DFT results

interstitial oxygen in the asymmetric (2 -3 5)/(-1 0 -1) boundary with 104° misorientation in MnP-structured NiSi (MLFF-screened site, rank 111 out of 156 counting from the most stable, areal solute concentration 0.79 atoms/nm²) was studied in RPBE (remark: not checked against measurements; may depend on the cell's size), where its E_seg (vs. most stable site in bulk NiSi, negative = bound) equals -0.29 eV.